compound; space group; theory; calculated spin-orbit-corrected G0W0 minimum direct gap [eV]; calculated G0W0+SOC direct–fundamental gap difference [eV]
cubic calcium hexafluoroplumbate (CaPbF6); Fm-3m, #225; G₀W₀@r2SCAN (with r2SCAN's spin-orbit coupling added); 8.47; 0.00